DFT results

r2SCAN gives YPt2GaGe (space group P4/nmm) a V/N of 18.3 Å³ per atom.

HSE06 predicts that cobalt-site iridium (Ir_Co) in Co4InO8 (space group F-43m) (1-in-8 replacement) has a total spin magnetic moment of the cell of 1.999 Bohr magnetons and a largest atomic spin magnetic moment of 0.953 Bohr magnetons.

HSEsol gives magnesium-site zirconium (Zr_Mg) in AlB2-type MgB2 (12.5% Zr doping) a density of electronic states g(E) within roughly 0.4 eV on either side of the Fermi level of 0.155 states/eV per atom.

HSEsol predicts that Cu9Al2In (space group Immm) (remark: doubtful: it includes the strain energy of another functional's geometry) has an energy relative to the composition-weighted average of Cu3Al and Cu3In in their Fm-3m forms of 2.596 meV/atom.